First-principles data

r²SCAN+U+rVV10 run on monoclinic Cs3NiBr5 [C2/m] finished: net magnetic moment = 0.22 μB per atom